DFT results

amorphous Si42.86N57.14 (at.%), Ru on the Si site, average over sites by hybrid DFT (HSE06) (remark: this method missed its lab check in oxides; a learned potential made the glass; only 2 of 6 sites gave a value) → ε_vert(+1→+2) − E_VBM -0.36 eV, vertical charge transition level below the CBM, charge +1 to +2 4.37 eV
Nb2Mn3Ni (P63/mmc, No. 194) by DFT (r2SCAN) → E above hull 31 meV atom⁻¹
CrRu3 (Imm2) by r2SCAN+SOC → Cr orbital moment for magnetization along the b axis 0.001 μB, orbital moment of Cr with magnetisation in the [1 0 −0.46] direction 0.010 μB
V4Rh3Pt (Pmma) by DFT (r2SCAN) → electric field gradient V_zz at Pt 2.95 ×10²¹ V/m², asymmetry parameter of the electric field gradient at Pt 0.31
YMg2Ni9 (R-3m), neutral Mg vacancy, Mg-rich by DFT (r2SCAN) → formation energy before relaxation 2.69 eV
Ba2BiIrO6 (P-1, No. 2) by DFT (r2SCAN) → electric field gradient V_zz at Ir -31.5 ×10²¹ V/m², asymmetry parameter of the electric field gradient at Ir 0.30, abs(C_Q) for Ir 622 MHz, highest pure quadrupole resonance frequency of iridium 316 MHz
Ti5VAu2 (P-4m2) by DFT (r2SCAN) → abs(C_Q) for Au 50.1 MHz, highest pure quadrupole resonance frequency of gold 25.5 MHz
Sr2Sn(Se4)(OH)6·6H2O (P-1, No. 2) by r2SCAN+SOC (remark: The undoped crystal's own electrons and holes change the coefficient by 10 μV/K or more up to 10¹⁸ per cm³ at 600 K and up to 10¹⁹ at 900 K, and the second set's often at heavier doping and lower temperature too. Those values, of which some even have their sign reversed, hang on the gap, and on giving electrons and holes the same relaxation time. r2SCAN usually makes a gap too narrow. HSE06 gives these bands a gap of 1.45 eV) → Seebeck coeff. (intrinsic, 2nd most conductive direction, 600 K) -18 uV/K